DFT results

Formula, Space group, System, Functional, Result
TaIr₅Al₄, No. 123, -, optB86b-vdW, density of states within about 0.4 eV of the Fermi level 0.214 states/eV per atom
PtPd12Bi3, P4/mmm, -, r²SCAN, lattice constant a 4.050 Å; lattice constant c 16.25 Å
GeSi5, P2/c, "(001) surface, 12.3 Å film, hydrogen-capped", GGA-PBEsol, theoretical smallest direct gap 1.045 eV
Ru₂CoNi₂Al₃ (112̄0) surface, No. 160, 4.1 Å thick film, SevenNet-0 (machine-learned potential), surface energy 1.85 J/m2